[r²SCAN] Cd3In2P4S4Si2 (space group P-4): calculated smallest valence-to-conduction band separation at the same k-point = 2.11 eV
[HSE] AlMnSi (space group Fdd2) (remark: without spin-orbit coupling): electron complexity factor (HSE06) = 3.5, me* (HSE06, lightest direction) = 0.21 m_e, HSE06 conduction-band effective mass in the heavy-mass direction = 1.47 m_e, smallest HSE06-calculated vertical energy difference between the electron band and the next band near the CB edge = 0.79 eV, assured Fermi surface complexity factor for electrons from HSE06 = 3.5, assured HSE06 electron DOS effective mass = 1.05 m_e
[BSE on r²SCAN] AlF5HORb2 (space group P2): linear dichroism in O K-edge XAS = 18.06 Mb, E_CBM − E_peak for the first O K-edge XANES peak (BSE) = 8.0 eV
[r²SCAN] AlGa3O6 (space group R-3): total magnetic moment per atom = 0.0 μB per atom
[TASK] CaLiMgNaP2 (space group P3m1): excess of the minimum direct energy gap over Eg (DFT, TASK functional) = 1.12 eV
[r²SCAN] Bi2Rh3S2 (space group R-3m): compression modulus = 105 GPa
[r²SCAN] AlC4NSi4 (space group Cmc2_1), (170) surface plane: E_surf = 2.7 J m⁻²
[perturbation theory (r²SCAN)] Tl2CaS2 (space group R-3m), temperature: 900, bands: hse06, carriers: holes, doping: 19: high-frequency dielectric constant used as input to AMSET = 6.7
[GGA-PBEsol] OsGe2 (space group P4/mmm): E_form = 0.0 eV/atom
[HSE06 with spin-orbit coupling where it matters, over all directions] Ga2GeN4Zn (space group Pmn2_1): electron band mass = 0.22 m_e
[r²SCAN+rVV10, at 0 K, by one route] Cu2I3Rb (space group Cmcm): Ps = 0 μC/cm2
[r²SCAN] YAuTe2 (space group P-421m): calculated bandgap = 0.5 eV